According to r²SCAN+rVV10, the (001) surface of tarbuttite (Zn2(PO4)(OH)) has a semi-local DFT electron affinity (EA) of 3.35 eV and an ionisation potential from a semi-local functional of 7.32 eV.
At the r²SCAN+rVV10 level, the (11-20) surface of Ca3WO6 (R-3, No. 148) (remark: from the mean of two faces 0.8 eV apart; about 0.6 eV less on a face of like energy) shows a semi-local DFT electron affinity (EA) of 1.74 eV and an ionisation potential from a semi-local functional of 5.55 eV.
According to r²SCAN, the (100) surface of SrCu2O2 (I41/amd) has a semi-local DFT electron affinity (EA) of 1.62 eV and an ionisation potential from a semi-local functional of 3.78 eV.
According to r²SCAN, the (10-1) surface of two-layer pseudowollastonite (CaSiO3) has a semi-local DFT electron affinity (EA) of 2.28 eV and an ionisation potential from a semi-local functional of 7.74 eV.
At the r²SCAN+rVV10 level, the (0001) surface of Mo2SeS3 (P3m1, No. 156) (remark: from the mean of two unlike faces) shows a semi-local DFT electron affinity (EA) of 4.39 eV and an ionisation potential from a semi-local functional of 5.19 eV.
At the r²SCAN+rVV10 level, the (100) surface of LiBa4Sb3O12 (Im-3m) shows a semi-local DFT electron affinity (EA) of 1.81 eV and an ionisation potential from a semi-local functional of 4.30 eV.
According to r²SCAN+rVV10, the (0001) surface of BiSb3Te6 (R3m, No. 160) has a semi-local DFT electron affinity (EA) of 4.41 eV and an ionisation potential from a semi-local functional of 4.80 eV.
At the r²SCAN+rVV10 level, the (100) surface of orthorhombic ZnSiN2 (Pna2_1, No. 33) shows a semi-local DFT electron affinity (EA) of 2.58 eV and an ionisation potential from a semi-local functional of 6.47 eV.
At the r²SCAN+rVV10 level, the (110) surface of Lu2Si2O7 (C2/m) shows a semi-local DFT electron affinity (EA) of 2.21 eV and an ionisation potential from a semi-local functional of 7.40 eV.
According to r²SCAN+rVV10, the (11-2) surface of yavapaiite-type SrGe(PO4)2 (C2/m, No. 12) has a semi-local DFT electron affinity (EA) of 2.98 eV and an ionisation potential from a semi-local functional of 8.29 eV.
According to r²SCAN+rVV10, the (001) surface of beta-HfMo2O8 (C2/c) (remark: about 1.5 eV more on a face of like energy) has a semi-local DFT electron affinity (EA) of 5.12 eV and an ionisation potential from a semi-local functional of 8.43 eV.
According to r²SCAN+rVV10, the (11-20) surface of CdAlSbTe (R3m, No. 160) has a semi-local DFT electron affinity (EA) of 3.83 eV and an ionisation potential from a semi-local functional of 5.22 eV.